First-principles data

Ni₄Zn₃Ge [#69] / r²SCAN / reflectivity R(λ = 589 nm) 54.34 % / real refractive index (589 nm) 2.045 / extinction coefficient κ (λ = 589 nm) 2.940 / real refractive index (193 nm) 1.834 / extinction coefficient κ (λ = 193 nm) 2.263
C15 ZrMo2 [Fd-3m], neutral Zr-on-Mo antisite, 24-atom cell / LDA / reflectivity R(λ = 589 nm) 66.36 % / real refractive index (589 nm) 3.976 / extinction coefficient κ (λ = 589 nm) 4.746 / real refractive index (193 nm) 0.990 / extinction coefficient κ (λ = 193 nm) 2.806
vanadyl molybdate [#85] / GGA-PBEsol / reflectivity R(λ = 589 nm) 12.56 % / real refractive index (589 nm) 1.900 / extinction coefficient κ (λ = 589 nm) 0.530 / real refractive index (193 nm) 1.665 / extinction coefficient κ (λ = 193 nm) 1.128
CuInSe2 [P-4m2] / optPBE-vdW / reflectivity R(λ = 589 nm) 27.75 % / real refractive index (589 nm) 2.804 / extinction coefficient κ (λ = 589 nm) 1.027 / real refractive index (193 nm) 1.831 / extinction coefficient κ (λ = 193 nm) 2.058 [measured: CuInSe2 (chalcopyrite, I-42d): refractive index 2.8 (at 600 nm)]
Cu3In [P63/mmc] / TM / reflectivity R(λ = 589 nm) 64.97 % / real refractive index (589 nm) 0.864 / extinction coefficient κ (λ = 589 nm) 2.528 / real refractive index (193 nm) 1.131 / extinction coefficient κ (λ = 193 nm) 1.827
PtCoCu₂Al₄ [#139] / MS-PBEl / reflectivity R(λ = 589 nm) 49.67 % / real refractive index (589 nm) 3.228 / extinction coefficient κ (λ = 589 nm) 2.789 / real refractive index (193 nm) 1.524 / extinction coefficient κ (λ = 193 nm) 2.159
FeRu3Al12 [Amm2] / GGA-PBEsol / reflectivity R(λ = 589 nm) 47.55 % / real refractive index (589 nm) 4.714 / extinction coefficient κ (λ = 589 nm) 1.817 / real refractive index (193 nm) 1.195 / extinction coefficient κ (λ = 193 nm) 2.616
TaAg [#221] / SCAN / reflectivity R(λ = 589 nm) 54.38 % / real refractive index (589 nm) 2.639 / extinction coefficient κ (λ = 589 nm) 3.146 / real refractive index (193 nm) 2.417 / extinction coefficient κ (λ = 193 nm) 2.240
Pd₄AlGaS₆ [#1] / GGA-PBEsol / reflectivity R(λ = 589 nm) 45.66 % / real refractive index (589 nm) 2.676 / extinction coefficient κ (λ = 589 nm) 2.487 / real refractive index (193 nm) 2.070 / extinction coefficient κ (λ = 193 nm) 1.724
Sr₂Pd₃Au₃Ga₂ [#12] / SCAN / reflectivity R(λ = 589 nm) 63.11 % / real refractive index (589 nm) 1.984 / real refractive index (193 nm) 1.188 / extinction coefficient κ (λ = 193 nm) 1.255
Sc3CuCd3Si2 [P-62m] / GGA-PBEsol / reflectivity R(λ = 589 nm) 54.74 % / real refractive index (589 nm) 3.866 / extinction coefficient κ (λ = 589 nm) 3.239 / real refractive index (193 nm) 1.059 / extinction coefficient κ (λ = 193 nm) 2.278
Ca₂CdSbBr₃ [#123] / GGA-PBEsol / reflectivity R(λ = 589 nm) 24.75 % / real refractive index (589 nm) 2.824 / extinction coefficient κ (λ = 589 nm) 0.624 / real refractive index (193 nm) 1.568 / extinction coefficient κ (λ = 193 nm) 1.390
CuAlF₆ [#148], v_Cu⁰, supercell of 32 atoms / GGA-PBEsol / reflectivity R(λ = 589 nm) 26.19 % / real refractive index (589 nm) 1.511 / extinction coefficient κ (λ = 589 nm) 1.372 / real refractive index (193 nm) 1.218 / extinction coefficient κ (λ = 193 nm) 0.007
HfTiPd₂Cu₂Al₂ [#115] / GGA-PBEsol / reflectivity R(λ = 589 nm) 49.62 % / real refractive index (589 nm) 2.841 / extinction coefficient κ (λ = 589 nm) 2.794 / real refractive index (193 nm) 1.183 / extinction coefficient κ (λ = 193 nm) 2.301
FrCuF₃ [#140], Au_Cu, 1 of 6 replaced / GGA-PBEsol / reflectivity R(λ = 589 nm) 1.086 % / real refractive index (589 nm) 1.103 / extinction coefficient κ (λ = 589 nm) 0.195 / real refractive index (193 nm) 1.759 / extinction coefficient κ (λ = 193 nm) 0.230
thiospinel NiRh₂S₄ / r²SCAN / reflectivity R(λ = 589 nm) 45.36 % / real refractive index (589 nm) 3.837 / extinction coefficient κ (λ = 589 nm) 2.166 / real refractive index (193 nm) 1.738 / extinction coefficient κ (λ = 193 nm) 1.545
magnesium orthogermanate [#141], Ti_Mg, 1 of 8 replaced / GGA-PBEsol (remark: doubtful: the moment doesn't fit the electron count, so bands are partly filled on this k-mesh) / reflectivity R(λ = 589 nm) 2.652 % / real refractive index (589 nm) 1.375 / extinction coefficient κ (λ = 589 nm) 0.095 / real refractive index (193 nm) 1.907 / extinction coefficient κ (λ = 193 nm) 0.566
Pt₂CoAl₃ [#123] / r2SCAN-L / reflectivity R(λ = 589 nm) 46.94 % / real refractive index (589 nm) 2.943 / extinction coefficient κ (λ = 589 nm) 2.576 / real refractive index (193 nm) 2.129 / extinction coefficient κ (λ = 193 nm) 2.149
TiNH [#129] / GGA-PBEsol / reflectivity R(λ = 589 nm) 45.16 % / real refractive index (589 nm) 4.440 / extinction coefficient κ (λ = 589 nm) 1.671 / real refractive index (193 nm) 2.198 / extinction coefficient κ (λ = 193 nm) 2.115
Be4SO3 [Imma] / HSE06+BSE / reflectivity R(λ = 589 nm) 10.43 % / real refractive index (589 nm) 1.954
FeRh2S4 [Fd-3m] / r²SCAN / reflectivity R(λ = 589 nm) 48.79 % / real refractive index (589 nm) 3.141 / extinction coefficient κ (λ = 589 nm) 2.718 / real refractive index (193 nm) 1.623 / extinction coefficient κ (λ = 193 nm) 1.657
HfZr₃O₈ [#121], Liᵢ⁰, supercell of 24 atoms / AK13 / reflectivity R(λ = 589 nm) 13.74 % / real refractive index (589 nm) 2.167 / extinction coefficient κ (λ = 589 nm) 0.137 / real refractive index (193 nm) 2.860 / extinction coefficient κ (λ = 193 nm) 0.817
Ni₂AuIn [#225] / GGA-PBEsol / reflectivity R(λ = 589 nm) 47.35 % / real refractive index (589 nm) 2.272 / extinction coefficient κ (λ = 589 nm) 2.560 / real refractive index (193 nm) 1.453 / extinction coefficient κ (λ = 193 nm) 2.036
CsRbCuAuCl₆ [#119] / GGA-PBEsol (remark: doubtful: two programs disagree under PBEsol) / reflectivity R(λ = 589 nm) 11.97 % / extinction coefficient κ (λ = 589 nm) 0.785